Simulation summary

With RPBE//rev-vdW-DF2, we obtain for the reaction Si2H6* → 2 SiH3* on Ir(111) precovered with 2.5 Me-amd per nm² (1.61 nm² cell, Me-amd: N,N'-dimethylacetamidinate) (remark: it may split as it lands; the path may rise further; only an estimate, as no saddle converged; the reactant is unbound in this method, so this means little) an activation barrier from the adsorbed reactant of 1.27 eV. Calculations on the aqueous conversion of [Hf(C2H2O3)(H2O)6]²⁺ (dodecahedral, singlet, ligand bound by 1 alcohol O and 1 carboxyl O) to [Hf(C2H3O3)(OH)(H2O)5]²⁺ (dodecahedral, singlet, ligand bound by 1 alcohol OH and 1 carboxyl O, protonated at coordinated alcohol O) (balanced by liquid water; ligand, in any protonation state: glycolate) with PBE0-D3(BJ)/SMD//B3LYP-D4 with no outer waters (remark: not checked against measurements) yield a standard Gibbs energy change at 25 °C of 5.7 kJ/mol. With PBEsol, we obtain for the step along [001] on the (110) surface of Rh (Fm-3m) (unreconstructed, one layer high, from the vicinal (320) surface with terraces 6.7 Å wide, for the Rh atom with 6 neighbours within 3.20 Å) an outward displacement from the bulk site (normal to the vicinal surface) of -0.14 Å, a mean change in its bond lengths from the bulk of -2.5 % and a centre of its occupied d states (relative to the Fermi level) of -2.17 eV. With r2SCAN, we obtain for an O atom (bonded to 3 In and 1 Ga; 2.75 Å from the defect) at an O vacancy holding two H (charge +2; as one H on metal and a hydroxyl; the missing O was bonded to 2 Ga; nearest metals Ga at 1.8 Å, Ga at 2.0 Å, Ga at 2.7 Å, In at 3.3 Å and In at 3.5 Å) in In-Ga-O in the amorphous phase (In:Ga at. ratio 1:2) (remark: such values missed their lab check; a learned potential made the glass) a quadrupole coupling C_Q of ¹⁷O of 3.46 MHz and a field-gradient asymmetry η of 0.32. Calculations on CH3 adsorbed on η2-CuAl(001) terminated by Al and Cu (axes b < c < a) with RPBE//rev-vdW-DF2 (remark: the same calculation in rev-vdW-DF2 missed its lab check on binding energies) yield a harmonic free energy of adsorption at 10 Pa (200 °C) of -0.92 eV, a harmonic free energy of adsorption at 10 Pa (300 °C) of -0.69 eV and a harmonic free energy of adsorption at 10 Pa (400 °C) of -0.47 eV. Calculations on randomly placed Pd atoms on Ni sites in NiAl (Pm-3m) (6.1 per 100 lattice sites, or 12% of the Ni sites) with PBEsol yield a density of 6.31 g/cm³ and a volume change from the perfect crystal with as many sites (uncertain by 0.5 points or more) of 3.2 %. With PBEsol at r2SCAN's lattice, we obtain for the Be_i-Al_Ga associate in GaN (charge +2, Cs symmetry, local vibrational mode: the highest of 10 found about its light atoms) (remark: further local modes may be missing) a harmonic wavenumber of 841 cm-1. With r2SCAN ΔSCF, we obtain for an O atom (neighbours Ga at 1.86 Å (which has 4 O), Ga at 1.89 Å (3 O), In at 2.13 Å (6 O); 2.42 Å from the defect) at an O vacancy holding one H (charge -1; as H on metal; the missing O was bonded to 1 In and 2 Ga; nearest metals Ga at 1.4 Å, Ga at 1.6 Å, In at 2.4 Å, Ga at 2.9 Å and Ga at 3.4 Å) in In-Ga-O in the amorphous phase (In:Ga at. ratio 1:5) (remark: not checked against measurements; a learned potential made the glass; metals trap two of the electrons, and in HSE06 such forms are almost never as stable as charge +1; without the cell's charged background, about 0.2 eV higher per unit of positive charge) a core-level O 1s binding-energy shift (relative to its element's mean in the defect-free film) of -0.72 eV. With PBEsol on r2SCAN geometries, we obtain for Cr migration by the vacancy mechanism in CoSi2 (Fm-3m) (on Co's site, paired with a vacancy of Co, rich limits set by the pure elements or spontaneous vacancies, ignoring other compounds) (remark: the same calculation in r2SCAN missed its lab check; an upper bound; diffusion in real samples may be far faster) an activation energy of diffusion with equilibrium vacancies (Co-rich) of 3.50 eV and an activation energy of diffusion with equilibrium vacancies (Si-rich) of 1.76 eV. Calculations on an O atom (bonded to 1 In and 2 Ga; 3.63 Å from the defect) at interstitial H (charge -1; as H on metal; nearest metals Ga at 1.5 Å, Ga at 1.7 Å, Ga at 2.9 Å, In at 3.0 Å and In at 3.3 Å) in In-Ga-O in the amorphous phase (In:Ga at. ratio 1:1) with r2SCAN (remark: such values missed their lab check; a learned potential made the glass; usually not the lowest form at this charge) yield a quadrupole coupling C_Q of ¹⁷O of 4.22 MHz and a field-gradient asymmetry η of 0.48. Calculations on antipolar orthorhombic (Pbca) Hf0.5Zr0.5O2 with Lu on 6.25% of the cation sites and compensating vacancies on 1.56% of the O sites (clamped to the polar phase's (001) plane at -2% biaxial strain, in its own lowest orientation, one quasi-random Hf15Zr15Lu2O63 cell) with LDA (remark: not checked against measurements) yield a shortest edge of the pseudocubic cell of 4.907 Å, a middle edge of the pseudocubic cell of 5.097 Å and a longest edge of the pseudocubic cell of 5.210 Å. With rev-vdW-DF2, we obtain for an atom of chlorine bound to the silicon-terminated (110) face of Mo3Si already covered with 17.7 molybdenum atoms per square nanometer (cell cross-section 1.35 nm^2) (remark: this method missed its lab check on clean surfaces) an adsorption energy (negative if bound) of -5.17 eV and a change in adsorption energy from the clean surface (positive if weaker) of -1.82 eV. With optB88-vdW//rev-vdW-DF2, we obtain for NbBr5 on Si-terminated NbSi2(10-12) with 3.3 preadsorbed N(CH3)2 per nm² (cell cross-section 1.53 nm^2) (remark: the same calculation in rev-vdW-DF2 missed its lab check on clean surfaces; the layer rearranges into a higher form than its reference, and a lower one may exist; it may split as it lands; an adsorbed state may be short-lived; the search may have missed a lower arrangement of the layer) a change in adsorption energy from the clean surface (positive if weaker) of 1.15 eV. Calculations on the O_P-Be_In associate in InP (ground-state structure at each charge state q) with r2SCAN yield a lowest principal value of the elastic dipole (positive if it expands the crystal) (charge +2, Fermi level at the valence band top) of 3.9 eV, a middle principal value of the elastic dipole (positive if it expands the crystal) (charge +2, Fermi level at the valence band top) of 5.8 eV and a highest principal value of the elastic dipole (positive if it expands the crystal) (charge +2, Fermi level at the valence band top) of 10.1 eV. Calculations on the second transition state in the aqueous cleavage of the Si-Cl bond of Si(SiH3)3-Cl (a cluster model of silicon after a halogen's etch) by water (4 further explicit waters, in pure water, associative path; at this point: Si-Cl breaks and H transfer) with B3LYP-D4/C-PCM yield a Si-Cl distance (bond to the leaving group) of 2.768 Å and a magnitude of the imaginary frequency of 555 cm-1. Calculations on RuO4 on the bare (10-10) surface of wurtzite ZnO (0.75 intact molecules per nm²) with r2SCAN+rVV10 (remark: not checked against measurements; the gap nearly closes, so it's sensitive to the cell and method) yield an adsorption energy (negative if bound) of -1.30 eV. Calculations on the reaction O-H* + O-Zr(OH)3* → (O)2Zr(OH)2* + H2O (condensation; following O-H* + ZrCl4 → O-ZrCl3* + HCl and then O-ZrCl3* + H2O → O-ZrCl2(OH)* + HCl and then O-ZrCl2(OH)* + H2O → O-ZrCl(OH)2* + HCl and then O-ZrCl(OH)2* + H2O → O-Zr(OH)3* + HCl; the grafted Zr is bonded to one O and one OH of the surface) on amorphous SiO2 with a surface OH density of 4.1 nm⁻² (slab area 1.45 nm² per cell) with r2SCAN+rVV10 (remark: not checked against measurements; may be largely strain; one patch of a glass that a learned potential made) yield an activation barrier of 0.38 eV, a reverse barrier (from the adsorbed products) of 0.44 eV and an overall barrier (largest rise from any state to a later one, desorption included) of 0.58 eV. With TASK on r2SCAN geometries, we obtain for bulk SiGe (F-43m) in which Mn substitutes for 6.25% of the Si (N_Mn = 1.5×10²¹ cm⁻³) (ordered alloy, neutral dopants in a periodic supercell, undoped r2SCAN lattice parameters, without SOC) (remark: not checked against measurements; its carriers are neither clearly free nor bound) a shift of the conduction band edge on doping (aligned at the host's cores) of 0.128 eV, a spectral weight kept by the conduction band edge of 87 %, a share of the conduction band edge on Mn of 9.0 % and a spin splitting of the conduction band edge (minority minus majority) of -0.119 eV. With HSE06, we obtain for the Ti_Si-B_Si associate in beta-Si3N4 (charge 0, spin 1/2, about Cs symmetry, nucleus: N with 1 B at 1.63 Å, 1 Si at 1.78 Å and 1 Ti at 1.96 Å, with the most spin) a net p spin on the atom (in its PAW sphere) of 0.480 electrons. With r2SCAN, we obtain for cubic rocksalt (B1) AlN with beryllium and zirconium substituting 8.33% and 8.33% of the cations, respectively (σ = 0, single SQS configuration, Al40Be4Zr4N48) (remark: the same calculation in r2SCAN+rVV10 missed its lab check) an energy relative to the wurtzite phase of 313.4 meV per formula unit. With HSE06, we obtain for the C_O-C_O associate in β-Ga2O3 (#12) (charge +1, spin 1/2, on the O site with 3 Ga at a mean 1.91 Å and the O site with 3 Ga at a mean 1.91 Å, about Ci symmetry, nucleus: Ga with 3 O at 1.81 to 1.87 Å and 1 C at 1.97 Å, 1.97 Å from the atom with the most spin, mean of 2 alike) (remark: the isotropic part lacks core polarization) a principal ⁶⁹Ga hyperfine value (smallest in size) of 650 MHz, a principal ⁶⁹Ga hyperfine value (middle in size) of 651 MHz and a principal ⁶⁹Ga hyperfine value (largest in size) of 759 MHz. With rev-vdW-DF2, we obtain for solid C6H18AsCl2NSi2 (SMILES C[Si](C)(C)N([As](Cl)Cl)[Si](C)(C)C) (molecular crystal, space group P-1, 2 formula units per primitive cell) (remark: this method missed its lab check on differences between like compounds; this functional's sublimation energies depend on the pseudopotentials) a static sublimation energy (no vibrations) of 98.3 kJ/mol, a sublimation enthalpy at 298 K of 94.6 kJ/mol, an energy to separate the crystal into unrelaxed molecules of 103.7 kJ/mol and an energy change of a free molecule on relaxing from its shape in the crystal of -5.5 kJ/mol. Calculations on substitutional Ti on the Si site at the Si-terminated CoSi2(111)/Ru(0001) coincidence interface (0.86 nm² of interface per solute atom, supercell with 7:13 surface cells, rotation angle 5.2°, in-plane strains in Ru of 2% and 2%) with r2SCAN (remark: not checked against measurements; an idealized interface, with no sites tried inside the Ru) yield a segregation energy from a substitutional site in bulk CoSi2 (negative if bound) (most stable site) of -0.52 eV. With HSE06, we obtain for the Ge-Ge + 2H complex at a regular bond near the nitrided GeO2/Ge(001) interface (1.1 angstroms inside the germanium from interface 2) (remark: one site in one model; one charge is only metastable; the passivant doesn't stay bonded at the defect; its depth differs with its charge; this method missed its lab check) a transition level above valence band of Ge (+4/+3) of -0.23 eV, a transition level above valence band of Ge (+4/+2) of -1.31 eV and a transition level above valence band of Ge (+3/+2) of -2.40 eV. Calculations on amorphous Ta50N32O18 with one Ta atom replaced by In (arithmetic mean over sites) with r2SCAN (remark: a learned potential made the glass) yield a Bader charge of In of 0.47 e, a Bader volume of In of 15.8 Å³, a magnetic moment of In of 0 μB and a distance from In to its nearest atom of 2.21 Å. With LDA, we obtain for HfSSe (S/Hf/Se, bottom to top) atop monolayer HfSe2, AbC CaB stacking (stacking listed bottom to top, anions in uppercase, layers strained to a common in-plane lattice constant) (remark: not checked against measurements; rough, as the gap is nearly or fully closed) an energy relative to AbC AbC stacking of 75.11 meV per unit cell, an interlayer spacing between the facing atomic planes of 3.443 Å and an electrostatic potential step (vacuum above minus below) of -78.1 mV. With r2SCAN on HSE06 geometries, we obtain for the V_Ge-Ga_Ge associate in Ge (at the measured lattice, charge -2, spin 1/2, about Cs symmetry, nucleus: Ge with 4 Ge at 2.45 to 2.51 Å, 4.47 Å from the atom with the most spin, mean of 2 alike) (remark: probably depends on the cell's size; sensitive to the k-mesh; the isotropic part lacks core polarization) an isotropic ⁷³Ge hyperfine coupling a of -5.35 MHz and an axial ⁷³Ge hyperfine coupling b (A∥ = a + 2b) of -0.83 MHz. Calculations on gaseous Sr(OH)2 (name: dihydroxostrontium) with G0W0@ωB97X-D3(BJ)//ωB97X-D3(BJ) (remark: not checked against measurements) yield a binding energy of occupied level 2 (counted from the highest, with levels of like energy grouped) of 9.7 eV, a binding energy of occupied level 3 (counted from the highest, with levels of like energy grouped) of 13.7 eV, a binding energy of occupied level 4 (counted from the highest, with levels of like energy grouped) of 14.6 eV and a binding energy of occupied level 5 (counted from the highest, with levels of like energy grouped) of 27.7 eV. With binary-encounter-Bethe (BEB) theory on Hartree-Fock orbitals with an ωB97M-V threshold, we obtain for gaseous TaF3Cl2 (name: dichlorotrifluorotantalum) (remark: not checked against measurements) a total electron-impact ionization cross section at 15 eV of 0.356 Å². Calculations on an F atom (bonded to Si, and to Ta of the surface; one of 3 alike) of intact adsorbed SiF4 on clean cubic TaN(100) in a distorted geometry (at a coverage of 0.65/nm²) with r2SCAN on r2SCAN+rVV10 geometries (remark: the thin slab distorts; the surface is metastable, as it has a lower form; partly dissociated, with a bond stretched by over 18%) yield a Bader charge of F (ground state) of -0.82 e, a Bader charge of F (with the core hole, counting its charge) of -0.07 e, an adsorbate's gain of Bader electrons with the core hole (which overstates the charge transfer) of 0.47 and a range of the initial-state F 1s shifts over the like atoms (highest less lowest) of 0.09 eV. Calculations on Re_Hf in baddeleyite-type HfO2 with G₀W₀@r2SCAN + r2SCAN relaxation energies (remark: spin-orbit coupling matters here, and is left out; less sure for a partly filled d or f shell; an unsure finite-size correction; the host's gap may be too narrow; not converged with the cell's size; not checked against measurements) yield a transition level above valence band (-4/-5) of 5.18 eV. With r2SCAN, we obtain for an extra Hf atom in amorphous Si3N4 (charge 0, mean over cells' lowest sites) (remark: this method missed its lab check; a learned potential made the glass; the guest binds to a flaw of the glass in some cells) a distance from Hf to its nearest atom of 2.03 Å.